Simulation summary

r2SCAN+rVV10 predicts that Al substituting for V in α-V2O5 (Pmmn) (1 in 8) has a net μ_spin per cell of 2 μB and a maximum local spin moment of 1.406 μB.
r2SCAN+rVV10 gives substitutional Al on the Cu site (Al_Cu) in CuPbF6 (No. 2) (1-in-4 replacement) a net μ_spin per cell of 2 μB and a maximum local spin moment of 0.770 μB.
r2SCAN+D3(BJ)-ATM predicts that a neutral As monovacancy (V_As) (site 1 of 5) in B6As5Sb (No. 6) (simulation box of 48 atoms) has a net μ_spin per cell of 1 μB and a maximum local spin moment of 0.300 μB.
r2SCAN meta-GGA gives Fe substituting for Zn (site 2 of 2) in MgCd2Zn2O5 (Cm) (1 in 6) (remark: doubtful: the moment doesn't fit the electron count, so bands are partly filled on this k-mesh) a net μ_spin per cell of 4.937 μB and a maximum local spin moment of 3.813 μB.
DFT (PBEsol) gives substitutional Cd on the vanadium site (Cd_V) in tetragonal scheelite BiVO4 (No. 88) (1-in-4 replacement) (remark: doubtful: the moment doesn't fit the electron count, so bands are partly filled on this k-mesh) a net μ_spin per cell of 0.514 μB and a maximum local spin moment of 0.113 μB.
r2SCAN meta-GGA predicts that substitutional Pb on the Sc site (Pb_Sc) (site 2 of 2) in YScO3 (No. 146) (1-in-8 replacement) has a net μ_spin per cell of 1 μB and a maximum local spin moment of 0.185 μB.
r2SCAN+rVV10 gives a neutral Rh interstitial in CdRhF6 (R-3) (32-atom cell) a net μ_spin per cell of 0.993 μB and a maximum local spin moment of 0.580 μB.
r2SCAN meta-GGA gives Nb substituting for V in SrVSi2O7 (P21/m) (1 in 4) (remark: doubtful: the run may have ended in a false, metastable or unconverged electronic or spin state) a net μ_spin per cell of 4 μB.
MS0 gives Bi substituting for Se in a sheet of Ga2SeS (1 in 8) (remark: doubtful: the moment doesn't fit the electron count, so bands are partly filled on this k-mesh) a net μ_spin per cell of 0.556 μB and a maximum local spin moment of 0.139 μB.
r2SCAN meta-GGA gives substitutional S on the F site (S_F) in cubic Rb2TiF6 (1-in-24 replacement) a net μ_spin per cell of 1 μB.
r2SCAN+rVV10 predicts that substitutional S on the O site (S_O) in ReOCl4 (No. 79) (1-in-5 replacement) has a net μ_spin per cell of 5 μB and a maximum local spin moment of 0.606 μB.
MS1 predicts that Fe substituting for In in delafossite AgInO2 (R-3m) (14.3% Fe) has a net μ_spin per cell of 1.074 μB and a maximum local spin moment of 1.003 μB.
MGGAC predicts that a neutral P vacancy in CrVP2O8F2 (P-1) (28-atom cell) has a net μ_spin per cell of 0.998 μB and a maximum local spin moment of 1.279 μB.
r2SCAN meta-GGA gives Hg substituting for Tl in TlCdCl3 (Imma) (1 in 6) a net μ_spin per cell of 1 μB and a maximum local spin moment of 0.487 μB.
LDA+U gives In substituting for Zn in Cu2ZnSiS4 (Pmn21) (1 in 4) (remark: doubtful) a net μ_spin per cell of 0.470 μB and a maximum local spin moment of 0.113 μB.
r2SCAN meta-GGA predicts that a neutral Sb monovacancy (V_Sb) (next to 2 Al and 2 In) in ordered In0.75Al0.25Sb (No. 38) (simulation box of 32 atoms) has a net μ_spin per cell of 1 μB and a maximum local spin moment of 0.143 μB.
r2SCAN meta-GGA gives a neutral Sn vacancy in BaSn2O3 (Pnna) (24-atom cell) (remark: doubtful) a net μ_spin per cell of 0.333 μB and a maximum local spin moment of 0.078 μB.
rVV10 gives substitutional Cu on the Mg site (Cu_Mg) in Ca2MgO3 (No. 164) (1-in-4 replacement) a net μ_spin per cell of 1 μB and a maximum local spin moment of 0.557 μB.
HSE06 hybrid DFT predicts that substitutional Sc on the Sr site (Sc_Sr) in tetragonal SrTiO3 (1-in-8 replacement) (remark: doubtful) has a net μ_spin per cell of 0.251 μB and a maximum local spin moment of 0.026 μB.
SCAN+rVV10 gives a neutral Hf monovacancy (V_Hf) (site 2 of 2) in Pb3Hf2SnO9 (No. 156) (simulation box of 30 atoms) (remark: doubtful: the moment doesn't fit the electron count, so bands are partly filled on this k-mesh) a net μ_spin per cell of 2.869 μB and a maximum local spin moment of 0.729 μB.
r2SCAN meta-GGA predicts that a neutral vanadium-on-Li antisite defect in LiVN2 (No. 122) (simulation box of 40 atoms) has a net μ_spin per cell of 3.926 μB.
DFT-LDA gives a neutral Y-on-In antisite defect (Y_In) (site 2 of 2) in KYIn2Br6 (No. 146) (simulation box of 30 atoms) (remark: doubtful: the moment doesn't fit the electron count, so bands are partly filled on this k-mesh) a net μ_spin per cell of 1.72 μB and a maximum local spin moment of 0.278 μB.
r2SCAN meta-GGA predicts that Ru substituting for Hf in 1T-HfSe2 (P-3m1) (11.1% Ru) (remark: doubtful: the moment doesn't fit the electron count, so bands are partly filled on this k-mesh) has a net μ_spin per cell of 1.883 μB and a maximum local spin moment of 1.200 μB.
r2SCAN+D3(BJ) gives a neutral S vacancy (next to 3 Hf) in HfPtS4 (P-3m1) (24-atom cell) (remark: doubtful: the moment doesn't fit the electron count, so bands are partly filled on this k-mesh) a net μ_spin per cell of 1.778 μB and a maximum local spin moment of 0.255 μB.
TASK predicts that substitutional Sb on the Si site (Sb_Si) in ZnTiSiO5 (No. 9) (1-in-4 replacement) has a net μ_spin per cell of 1 μB and a maximum local spin moment of 0.251 μB.
DFT (PBEsol) gives a neutral Mg-on-S antisite defect (Mg_S) in NaMgSO4F (No. 15) (simulation box of 32 atoms) a net μ_spin per cell of 2 μB, a maximum local spin moment of 0.597 μB and a median optical transition energy of 9.051 eV.
r2SCAN+rVV10 predicts that Se substituting for Al in zinc-blende AlP (F-43m) (1 in 27) (remark: doubtful) has a net μ_spin per cell of 0.168 μB and a maximum local spin moment of 0.029 μB.
DFT (PBEsol) gives neutral interstitial I (I_i) in SrI4 (No. 2) (simulation box of 30 atoms) a net μ_spin per cell of 1 μB and a maximum local spin moment of 0.268 μB.
DFT (PBEsol) predicts that substitutional F on the O site (F_O) in GeCu2O4 (No. 15) (1-in-16 replacement) (remark: doubtful: it relaxed to a cell whose proportions differ from the given one's by over 8%) has a net μ_spin per cell of 0.052 μB and a maximum local spin moment of 0.549 μB.
r2SCAN meta-GGA gives substitutional Au on the Mg site (Au_Mg) in Li2MgBr4 (No. 65) (1-in-8 replacement) a net μ_spin per cell of 1 μB and a maximum local spin moment of 0.400 μB.
r2SCAN+D3(BJ) predicts that substitutional Be on the Ge site (Be_Ge) in rutile GeO2 (No. 136) (1-in-8 replacement) (remark: doubtful: the moment doesn't fit the electron count, so bands are partly filled on this k-mesh) has a net μ_spin per cell of 1.66 μB and a maximum local spin moment of 0.213 μB.
HSE06+D3(BJ) predicts that substitutional Bi on the S site (Bi_S) (site 4 of 4) in Ta2WVS8 (No. 187) (1-in-24 replacement) (remark: doubtful) has a net μ_spin per cell of 6.276 μB.